Benchmark for Tl2GeSe3 (P-1)

Band gap: measured: 1.7 eV (triclinic) | calculated: DD-r2SCANH with spin-orbit coupling 1.93 eV; DFT-LDA 1.00 eV; GLLB-SC 2.08 eV; WC 1.09 eV; SOGGA 0.80 eV; HSEsol 1.57 eV; r2SCAN+rVV10 1.24 eV; B3PW91 1.87 eV; MVS 1.44 eV; HSE06 hybrid DFT 1.60 eV; TPSSh 1.75 eV; r2SCAN meta-GGA 1.39 eV; optB88-vdW 0.88 eV; DFT (PBEsol) 0.81 eV
Density: measured: 6.81 g/cm³ (triclinic, X-ray density) | calculated: HSEsol 6.88 g/cm³; DFT (PBEsol) 7.053 g/cm³; r2SCAN+rVV10 6.86 g/cm³; r2SCAN meta-GGA 6.51 g/cm³